Computed values

HISS gives vacant O site near the boundary between non-crystalline Al2O3 and non-crystalline InGaZn4O7 (2.2 Å into the amorphous InGaZn4O7 from interface 1) (remark: one site in one model; a metastable level in HSE06; the same calculation in HSE06 missed its lab check) a (+1/0) charge transition level above the a-InGaZn4O7 VBM of 2.25 eV.